Computed values

α-Ti (space group P63/mmc), O migration by the interstitial mechanism, path: the lowest for long-range travel by DFT-PBEsol (remark: it may have changed its form; this method missed its lab check) → E<sub>m</sub> at +2% biaxial (001) in-plane strain 2.022 eV, activation energy for migration in the most favorable orientation, uniaxially stressed along [100] to +1% strain 2.101 eV